We ran PET-OMat-S (machine-learned potential) on LiCuH [P4/mmm, No. 123] (remark: doubtful: it relaxed to a cell whose proportions differ from the given one's by over 8%) and found that its C44 is 51.33 GPa, its Poisson's ratio (Voigt–Reuss–Hill average) is 0.308, its polycrystalline longitudinal sound velocity is 4.993 km s⁻¹, its aggregate shear-wave velocity VS is 2.628 km s⁻¹ and its θD^el is 417.5 K.

We ran SevenNet-l3i5+D3(BJ) (machine-learned potential) on LaLuCu2O4 [P-3m1] and found that its C44 is 7.79 GPa and its Poisson's ratio (Voigt–Reuss–Hill average) is 0.399.

We ran HSE on Ni6SiAs [P4/mmm] and found that its C44 is 99.54 GPa, its Poisson's ratio (Voigt–Reuss–Hill average) is 0.316, its polycrystalline longitudinal sound velocity is 6.241 km s⁻¹, its aggregate shear-wave velocity VS is 3.235 km s⁻¹ and its θD^el is 489.0 K.

We ran MACE-MPA-0 (machine-learned potential) on CaRhP [I41md] and found that its C44 is 30.35 GPa, its Poisson's ratio (Voigt–Reuss–Hill average) is 0.351, its polycrystalline longitudinal sound velocity is 5.215 km s⁻¹, its aggregate shear-wave velocity VS is 2.501 km s⁻¹ and its θD^el is 311.7 K.

When FeCo2Pd [P4mm, No. 99] is calculated with PET-OMat-S (machine-learned potential), the C44 is 95.07 GPa, the Poisson's ratio (Voigt–Reuss–Hill average) is 0.317, the polycrystalline longitudinal sound velocity is 5.235 km s⁻¹, the aggregate shear-wave velocity VS is 2.710 km s⁻¹ and the θD^el is 391.0 K.

We ran MACE-MPA-0+D3(BJ) (machine-learned potential) on GeBiSe3 [P-31m, No. 162] and found that its C44 is 12.20 GPa, its frequency of the highest optical mode at Γ in the computed cell is 292.4 cm⁻¹ and its Poisson's ratio (Voigt–Reuss–Hill average) is 0.285.

We ran GGA-PBEsol on CuNiP [F-43m, No. 216] and found that its C44 is 69.88 GPa, its direction-averaged Drude plasma frequency is 7.349 eV, its orientationally averaged ρλ figure of merit is 6.227 10⁻¹⁶ Ω m², its Poisson's ratio (Voigt–Reuss–Hill average) is 0.340, its polycrystalline longitudinal sound velocity is 6.078 km s⁻¹ and its aggregate shear-wave velocity VS is 2.991 km s⁻¹.

When Cs2MnCl4Br2 [I4/mmm, No. 139] is calculated with GGA-PBEsol, the C44 is 7.23 GPa, the max. atomic spin moment ms is 2.822 μB, the Poisson's ratio (Voigt–Reuss–Hill average) is 0.264, the polycrystalline longitudinal sound velocity is 2.288 km s⁻¹, the aggregate shear-wave velocity VS is 1.296 km s⁻¹ and the θD^el is 138.1 K.

We ran SevenNet-0+D3(BJ) (machine-learned potential) on Zn2SiO4 [I-42m, No. 121] and found that its C44 is 46.76 GPa, its Poisson's ratio (Voigt–Reuss–Hill average) is 0.355, its polycrystalline longitudinal sound velocity is 5.650 km s⁻¹, its aggregate shear-wave velocity VS is 2.679 km s⁻¹ and its θD^el is 385.8 K. In the lab, Zn2SiO4 (willemite, R-3) shows a Debye temperature of 815 K (298 K, calorimetric, effective value from room-temperature heat capacity).

When ScGaCO [P6_3mc, No. 186] is calculated with MACE-MPA-0 (machine-learned potential), the C44 is 70.74 GPa, the Poisson's ratio (Voigt–Reuss–Hill average) is 0.281, the polycrystalline longitudinal sound velocity is 7.551 km s⁻¹, the aggregate shear-wave velocity VS is 4.167 km s⁻¹ and the θD^el is 604.6 K.

We ran PET-MAD-S 1.6 (machine-learned potential) on CaCuZn2 [R3m] and found that its C44 is 15.15 GPa, its Poisson's ratio (Voigt–Reuss–Hill average) is 0.295, its polycrystalline longitudinal sound velocity is 4.143 km s⁻¹, its aggregate shear-wave velocity VS is 2.235 km s⁻¹ and its θD^el is 275.3 K.

We ran PET-OMat-S (machine-learned potential) on ScHf4N4 [I4/m] and found that its C44 is 116.4 GPa, its Poisson's ratio (Voigt–Reuss–Hill average) is 0.239, its polycrystalline longitudinal sound velocity is 5.619 km s⁻¹, its aggregate shear-wave velocity VS is 3.291 km s⁻¹ and its θD^el is 462.0 K.

We ran PET-MAD-S 1.6 (machine-learned potential) on Fr2AgYBr2Cl4 [I4/mmm, No. 139] and found that its C44 is 8.80 GPa, its Poisson's ratio (Voigt–Reuss–Hill average) is 0.300, its polycrystalline longitudinal sound velocity is 2.901 km s⁻¹, its aggregate shear-wave velocity VS is 1.551 km s⁻¹ and its θD^el is 161.0 K.

We ran PET-OMAD-S+D3(BJ) (machine-learned potential) on LuInN2 [I41/amd] and found that its C44 is 150.0 GPa, its Poisson's ratio (Voigt–Reuss–Hill average) is 0.234, its polycrystalline longitudinal sound velocity is 5.748 km s⁻¹, its aggregate shear-wave velocity VS is 3.387 km s⁻¹ and its θD^el is 482.8 K.

We ran MACE-MPA-0 (machine-learned potential) on CsNaMoCl6 [P312, No. 149] and found that its C44 is 5.41 GPa, its Poisson's ratio (Voigt–Reuss–Hill average) is 0.360, its polycrystalline longitudinal sound velocity is 2.476 km s⁻¹, its aggregate shear-wave velocity VS is 1.156 km s⁻¹ and its θD^el is 117.8 K.

When TiTaNbAl [F-43m, No. 216] is calculated with r²SCAN, the C44 is 68.27 GPa, the Poisson's ratio (Voigt–Reuss–Hill average) is 0.353, the polycrystalline longitudinal sound velocity is 5.202 km s⁻¹, the aggregate shear-wave velocity VS is 2.479 km s⁻¹ and the θD^el is 322.4 K.

When BaAu2BAs [I4mm, No. 107] is calculated with PET-OMat-S (machine-learned potential), the C44 is 7.48 GPa, the Poisson's ratio (Voigt–Reuss–Hill average) is 0.386, the polycrystalline longitudinal sound velocity is 2.901 km s⁻¹, the aggregate shear-wave velocity VS is 1.252 km s⁻¹ and the θD^el is 145.7 K.

We ran PET-OMat-S (machine-learned potential) on CsRbK2ZnSb2 [R3m] and found that its C44 is 0.52 GPa, its Poisson's ratio (Voigt–Reuss–Hill average) is 0.382, its polycrystalline longitudinal sound velocity is 2.174 km s⁻¹, its aggregate shear-wave velocity VS is 0.951 km s⁻¹ and its θD^el is 87.68 K.

We ran PET-OMAD-S (machine-learned potential) on LaAuAl5 [P4/mmm] and found that its C44 is 42.30 GPa, its Poisson's ratio (Voigt–Reuss–Hill average) is 0.278, its polycrystalline longitudinal sound velocity is 4.941 km s⁻¹, its aggregate shear-wave velocity VS is 2.741 km s⁻¹ and its θD^el is 337.7 K.

When MgSnP2 [I-42d] is calculated with r²SCAN, the C44 is 41.99 GPa, the frequency of the highest optical mode at Γ in the computed cell is 365.8 cm⁻¹, the Poisson's ratio (Voigt–Reuss–Hill average) is 0.297, the polycrystalline longitudinal sound velocity is 5.500 km s⁻¹, the aggregate shear-wave velocity VS is 2.958 km s⁻¹ and the θD^el is 336.5 K.

We ran PET-OMat-S (machine-learned potential) on Ti3Mo2Rh [P4/mmm] and found that its C44 is 23.98 GPa, its Poisson's ratio (Voigt–Reuss–Hill average) is 0.407, its polycrystalline longitudinal sound velocity is 5.300 km s⁻¹, its aggregate shear-wave velocity VS is 2.100 km s⁻¹ and its θD^el is 284.2 K.

We ran PET-OMat-S (machine-learned potential) on La2Ag2SiGa [P3m1, No. 156] and found that its C44 is 24.44 GPa, its Poisson's ratio (Voigt–Reuss–Hill average) is 0.342, its polycrystalline longitudinal sound velocity is 3.683 km s⁻¹, its aggregate shear-wave velocity VS is 1.803 km s⁻¹ and its θD^el is 207.9 K.

When La2AgAl7 [P-4m2, No. 115] is calculated with PET-MAD-S 1.6 (machine-learned potential), the C44 is 47.54 GPa, the Poisson's ratio (Voigt–Reuss–Hill average) is 0.278, the polycrystalline longitudinal sound velocity is 5.442 km s⁻¹, the aggregate shear-wave velocity VS is 3.016 km s⁻¹ and the θD^el is 362.6 K.

When CaGa2SiN4 [I-42m, No. 121] is calculated with PET-MAD-S 1.6 (machine-learned potential), the C44 is 135.1 GPa, the Poisson's ratio (Voigt–Reuss–Hill average) is 0.289, the polycrystalline longitudinal sound velocity is 7.541 km s⁻¹, the aggregate shear-wave velocity VS is 4.109 km s⁻¹ and the θD^el is 600.4 K.